Computed values

Q: What does r²SCAN give for Ni2PtSi4 in R-3m?
A: The absorption cross section per unit volume of a small sphere in water from 400 to 700 nm is 15 μm²/μm³ and the absorption cross section per unit volume of a small sphere in water from 700 to 1350 nm is 6.4 μm²/μm³.